Simulation summary

Pt on Si's site with added H near the interface of SiO2 on Si(001) (model 3), 3.4 Å into the Si from interface 1 | HSE (remark: one site in one model; not checked against measurements) | binding energy referenced to interstitial hydrogen 8.3 Å inside the silicon (positive when bound, Fermi level at the silicon valence band edge) 1.06 eV | energy required to move the bound H to an interstitial site 8.3 Å into the Si when the Fermi level lies at mid-gap of Si 1.48 eV | binding energy E_b vs. H_i located 8.3 Å into the Si (E_F at the Si CBM, positive = bound) 1.59 eV